Computed values

We ran RPBE on the Ga<sub>2</sub>SbTe<sub>3</sub>(0 1 0) surface [Immm, #71] and found that its work function φ is 4.50 eV.
We ran r2SCAN+rVV10 on the (103) surface of CaZn2Si2 [I4/mmm] and found that its work function φ is 4.14 eV.
When the TaRhSi(2 1 0) surface [Pnma, #62] is calculated with r2SCAN+rVV10, the work function φ is 4.76 eV.
When the AcHf<sub>2</sub>N<sub>3</sub>(01-12) surface [P-3m1, #164] is calculated with r²SCAN, the work function φ is 2.42 eV.
When the Mg<sub>2</sub>PtGe(0001) surface [P6<sub>3</sub>/mmc, #194] is calculated with r²SCAN, the work function φ is 2.25 eV.
We ran r2SCAN+rVV10 on the Cs<sub>6</sub>K<sub>7</sub>(0001) surface [P6<sub>3</sub>/mmc, #194] and found that its work function φ is 1.96 eV.
When the PaZr<sub>2</sub>(1 5 1) surface [Cmcm, #63] is calculated with r2SCAN+rVV10, the work function φ is 3.45 eV.
We ran r2SCAN+rVV10 on the Heusler ScAu<sub>2</sub>In(1 1 1) surface and found that its work function φ is 4.54 eV.
We ran r²SCAN on the Ta<sub>8</sub>Rh(2-1-13) surface [R-3, #148] and found that its work function φ is 4.69 eV.
We ran r²SCAN on the RhPd(0001) surface [R-3m, #166] and found that its work function φ is 4.97 eV.
We ran r²SCAN on the (010) surface of Ca8Mn3N8 [C2/m] and found that its work function φ is 2.81 eV.
We ran r²SCAN on the SrMg<sub>4</sub>Sn<sub>2</sub>(2 0 1) surface [P4<sub>2</sub>/mnm, #136] and found that its work function φ is 3.60 eV.
When the Zr<sub>2</sub>AlGe(1 0 -1) surface [P2<sub>1</sub>/m, #11] is calculated with r²SCAN, the work function φ is 3.12 eV.
We ran r²SCAN on the (103) surface of SrPdCu [Imma] and found that its work function φ is 2.69 eV.
We ran r²SCAN on the Nd<sub>3</sub>Cu<sub>4</sub>Ge<sub>4</sub>(0 1 1) surface [Immm, #71] and found that its work function φ is 3.46 eV.
We ran r²SCAN on the Th<sub>5</sub>Rh<sub>2</sub>(4 0 -1) surface [C2/c, #15] and found that its work function φ is 3.02 eV.